DFT results

Calculations on polar orthorhombic HfO2 (No. 29) with Y on 12.5% of cation sites, filling adjacent cation planes perpendicular to the b axis one after another, and compensating vacancies on 3.12% of O sites (fully relaxed (zero stress), Hf28Y4O62 supercell, single ferroelectric domain, Voigt axes 1 ∥ long lattice vector and 3 ∥ P counted from fluorite) with LDA (remark: not checked against measurements) yield an elastic stiffness C11 of 383 GPa, an elastic stiffness C22 of 393 GPa, an elastic stiffness C33 of 389 GPa, an elastic stiffness C23 of 134 GPa, an elastic stiffness C13 of 125 GPa and an elastic stiffness C12 of 154 GPa. With r2SCAN+rVV10, we obtain for the band of the bend of SiH bonded to Ge and two Si (2 modes per cell) beside the reacting site before the step SiH3CH3(g) → SiH2CH3* + H* (at two bonded surface atoms (bare Ge and bare Ge)) on otherwise H-terminated Si(110) (in-plane cell area of 1.3 nm²) an intensity-weighted centroid of the harmonic frequencies of 620 cm⁻¹ and a harmonic vibrational frequency upon H-to-D isotopic substitution of 459 cm⁻¹.